Simulation summary

| formula | symmetry | case | method | remark | result |
|---|---|---|---|---|---|
| Ga2Al3 | R-3m | (10-11) face, t_film = 5.0 Å | DFT (r2SCAN) | doubtful | density of states within about 0.2 eV of the Fermi energy 0.337 states/eV per atom |
| Mg2Cd4Se3Te3 | Cm | substitutional Sb impurity at the Mg site (next to 3 Se and 1 Te), 1 of 6 replaced | DFT (r2SCAN) | - | a-axis length 16.59 Å; unit-cell edge length b 4.497 Å; lattice parameter c 10.64 Å; average distance from the dopant site to its 4 nearest neighbors 2.982 Å; per-atom volume change ΔV/V_0 1.901 % |
| TaNbWSi6 | Fmm2 | (100) surface, 4.6 Å film | hybrid DFT (HSE06) | - | density of states within about 0.2 eV of the Fermi energy 0.489 states/eV per atom |
| LaYRh4Si4 | P4/mmm | neutral Y vacancy, 40-atom host supercell, chemical potentials taken from the elemental phases | DFT (PBEsol) | - | ΔE_f 4.59 eV |
| Co2C | Pnnm | substitutional Bi impurity at the Co site, 1 of 16 replaced | DFT-LDA | - | density of states within about 0.4 eV of the Fermi energy 0.931 states/eV per atom |
| Ru2B3 | P63/mmc | substitutional Nb impurity at the Ru site, 1 of 16 replaced | DFT (PBEsol) | - | density of states within about 0.4 eV of the Fermi energy 0.234 states/eV per atom |
| LaPt4Zn | F-43m | - | DFT (r2SCAN) | - | a-axis length 7.614 Å |
| TiV2C2 | Immm | (010) face, t_film = 8.0 Å | DFT (PBEsol) | - | density of states within about 0.2 eV of the Fermi energy 0.558 states/eV per atom |
| TaNbN | P-3m1 | substitutional W impurity at the Nb site, 1 of 8 replaced | r²SCAN+SOC | - | substitutional energy 1.56 eV |
| MgLa2Y | I-4m2 | (100) surface, 12.3 Å film | HISS | - | work function 2.88 eV |
| Ag2CuNTe4 | P-421m | - | DFT (PBEsol) | - | volume per atom 24.7 A^3/atom |
| In3As2Sb | P-3m1 | neutral As-on-In antisite (next to 6 As), supercell size: 24 atoms | hybrid DFT (HSE06) | - | density of states within about 0.4 eV of the Fermi energy 0.356 states/eV per atom |